clean TiN(100) surface, one impact of a neutral 25 eV F atom, incident along the normal, aimed at a point 0.1 Å from the highest Ti atom, on a line that passes 0.10 Å from Ti 0.2 Å below the top and 0.10 Å from N 2.2 Å below the top, slab at 0 K, depths below the host's highest atom, negative above it by r2SCAN molecular dynamics (remark: one trajectory, not a mean) -> distance between the projectile and the closest atom at time 27.9 fs 2.94 Å
Ru (space group P63/mmc), ordered substitutional alloy with Ni occupying 1/16 of the Ru sites, neutral Ru15Ni cell of symmetry P-6m2, in tension along [0001], other stresses relaxed by r²SCAN (remark: run without spin, though a magnetic state lies lower at the highest stress) -> σ_true (tension, ε = 10.8%) 37.3 GPa, σ_true (tension, ε = 12.5%) 36.7 GPa, σ_true (tension, ε = 15%) 36.1 GPa
regular Si-Si bond with added H and F near the interface of SiO2 on Si0.75Ge0.25(001) strained to Si, 1.6 Å into the Si0.75Ge0.25 from interface 1 by HISS (remark: one site in one model; not checked against measurements) -> binding energy (positive if bound) relative to free H and F atoms, charge +1 before and after 7.57 eV
gaseous PCl, name: phosphorus monochloride by binary-encounter-Bethe (BEB) theory on G0W0 levels//ωB97X-D3(BJ) (remark: not checked against measurements) -> electron energy at the ionization cross section maximum 62 eV
entrance complex for the Al(C2H4)(C2H5)2 + NH3 abstraction channel of the gas-phase Al(C2H5)3 + NH2 reaction, doublet by PW6B95-D3(BJ)//ωB97X-D3(BJ) (remark: not checked against measurements) -> enthalpy minus the summed enthalpies of the isolated reactants, all at 298 K -172.0 kJ mol⁻¹
the reaction SiF4* → SiF3* + F* on Si-terminated ZrSi2(021) (axes c < a < b) by rev-vdW-DF2 (remark: this method missed its lab check; DFT didn't follow the whole path) -> activation energy from the adsorbed reactant 0.26 eV, apparent activation energy relative to the gas-phase reactant 0.05 eV
ferroelectric orthorhombic HfO2, carbon at the oxygen position, on the O site with 4 Hf neighbours at a mean 2.18 Å, net spin 0 μB at charge +2 and 1 μB at charge +1, in a metastable form at charge +2 by r²SCAN -> generalized coordinate change ΔQ, charge states +2/+1 3.33 amu^½ Å, largest single-atom relaxation between charge states +2 and +1 0.26 Å
amorphous InGaZnO4 with a low mass density of 4.75 g cm⁻³, O atom (neighbours Zn at 1.84 Å (which has 3 O), Zn at 1.91 Å (4 O), In at 2.02 Å (4 O)), defect-free, quenched sample 6, rearranged to a lower form, 1 eV broadening, energy scale calibrated to ZnO's measured peak by r2SCAN with a full core hole (remark: not checked against measurements; a learned potential made the glass) -> O K-edge XAS peak cross-section (1st of 3 peaks) 1.08 Mb, σ_peak (O K-edge, 2nd of 3 peaks) 0.70 Mb, O K-edge XANES peak cross-section (peak 3 of 3) 0.50 Mb